First-principles data

Within optPBE-vdW, cobalt at the nickel position (site 4 of 4) in monoclinic TiMoNi4Si9 (Cm) (1/12 substitution) is found to have a substitution energy of -0.47 eV.
Within WC, Ta2RuRhCo2Al2 (P-4m2) is found to have a density of states within about 0.4 eV of the Fermi level of 0.694 states/eV per atom, a spin polarisation near the Fermi level of 16.31 % and a largest spin moment on one atom of 0.828 μB.
Within rMS-RPBEl, Sn5Pb3S2Se2Te4 (I4mm) (remark: doubtful: it includes the strain energy of another functional's geometry) is found to have an energy of mixing from Pb4SSeTe2 and Sn4SSeTe2 in the P4mm structure of -5.165 meV/atom.
hexagonal CaYNi2As2 (P63/mmc) was studied in HSE06, where its density of states within about 0.4 eV of the Fermi level equals 0.281 states/eV per atom.
tetragonal Sr2OPo (P4/nmm) was studied in rev-vdW-DF2 (remark: doubtful: it includes the strain energy of another functional's geometry), where its energy of formation equals -2.25 eV per atom.
Within WC, trigonal MgZn2N2 (11-20) (P-3m1) (d_slab = 6.6 Å) is found to have an ionization potential of 4.18 eV.
Within vdW-DF2, monoclinic CaPb2O2Cl2 (C2/m) is found to have a calculated smallest direct gap of 2.436 eV.
monoclinic PbCd3Se3S (Cm) was studied in HSE06, where its energy of formation equals -0.65 eV per atom.
Within GAM, a neutral iron monovacancy in trigonal Ba3MgFe2O9 (P-3m1) (relative to the pure elements, supercell of 30 atoms) (remark: doubtful: it includes the strain energy of another functional's geometry) is found to have a defect formation energy of 6.69 eV.
Within r²SCAN+rVV10, tetragonal FrCdP (101) (P4/nmm) (d_slab = 8.0 Å) is found to have an electron affinity of 3.07 eV.
Within AM05, Cd2Hg4S3Se3 (Cm) is found to have a calculated band gap of 0.00 eV.
Within PBEsol, orthorhombic GaAl2B2N5 (Imm2) is found to have an energy of formation of -1.00 eV per atom.